compound & symmetry & system & theory & cleavage energy [J/m²] \\
\hline
monoclinic Nb$_2$SeS$_3$Br$_4$ & Cm & nanosheet, layer count 2 & MACE-MPA-0+D3(BJ) (machine-learned potential) & 0.38 \\
monoclinic TaSnS$_4$ & P2/m & nanosheet, layer count 2 & PBE+D3(BJ) & 0.43 \\
monoclinic W$_2$SSe$_3$ & C2/m & nanosheet, layer count 2 & r2SCAN+D3(BJ) & 0.48 \\
AuSbS2 & P4mm & sheet, 3 layers & PBE+D3(BJ) & 0.67 \\